According to SCC-DFTB (tight binding), the (111) surface of Ag (space group Fm-3m) (11.7 Å film) has a density of states within about 0.2 eV of the Fermi level of 0.356 states/eV per atom.
At the GGA-PBE level, a neutral cadmium-site vacancy (site 5 of 6) in trigonal Cd6SSe5 (space group P3m1) (36-atom host supercell, chemical potentials taken from the elemental phases) shows a defect formation energy of 3.49 eV.